Simulation summary

- Cd3MgTe4 in P-43m, P_{i}: r2SCAN+rVV10, against HSE06's band edges defect's acceptor level, above the valence-band top 1.31 eV
- Sr7In3N2 in Cmmm: r2SCAN+rVV10 energy of formation -0.7 eV per atom
- IrRu5 in P-62m, (0001) surface: RPBE adsorption energy of N by RPBE -0.94 eV
- NiGdC2 in Amm2: DFT-r2SCAN bulk modulus 161 GPa
- In2Sr6N in Fm-3m: DFT-r2SCAN bulk modulus 26 GPa
- delafossite CuFeO2 in R-3m, (01-12) surface: r2SCAN+U ionization potential 5.0 eV
- NaGaBr4 in Pnma: r2SCAN+rVV10 net moment 0.0 μB per atom
- Pr2(CN2)NBr in Cmmm: DFT-HSE06 (remark: 4f levels left out) computed band gap 2.4 eV
- Al4NiCa in Cmcm, (021) surface, treated as non-magnetic: DFT-r2SCAN surface energy 1.3 J/m²
- Bi3Ba6O2 in I4/mmm: r2SCAN+rVV10 density 6.16 g/cm³, energy above competing phases 63 meV/atom, cohesive energy 4.18 eV/atom, states at Fermi level 0.54 per eV per atom
- Sc7Ge2Te2 in Imm2: DFT-r2SCAN largest atomic moment 0.41 μB, magnetisation 0.00 T, size of the spin polarisation at Fermi level 0.00 %, lead of parallel spins over the best other order -10 meV per magnetic atom
- Ba2LaSbO6 in R-3: DFT-HSE06 computed least direct gap 6.00 eV, computed band gap with spin-orbit coupling 5.94 eV, density 6.54 g/cm³, energy above competing phases -58 meV/atom